Formula & Symmetry & Case & Method & Remark & Result \\
\hline
cubic boron monoarsenide & - & point defect H$_\text{i}$, charge +1, Cs symmetry, local vibrational mode: the highest of 3, an asymmetric B-H-As stretch & HSE06 at r²SCAN's lattice & rough, as the stretch pulls hard on its neighbours & vibrational wavenumber in the harmonic approximation using a cell with 64 sites and a single k point 2248 cm^-1 \\
monoclinic HfO2 & P21/c & interstitial Ag, charge 0, spin 1/2, about C1 symmetry, nucleus: O with 4 Hf at 2.11 to 2.32 Å, 2.9 Å from the atom with the most spin & DFT-HSE06 & this charge is never the stable one & ¹⁷O principal hyperfine coupling constant (smallest in magnitude) -6.75 MHz; intermediate-magnitude principal value of the ¹⁷O hyperfine tensor -6.90 MHz; largest-magnitude principal value of the ¹⁷O hyperfine tensor -28.3 MHz; core contribution to the ¹⁷O Fermi contact term 5.25 MHz \\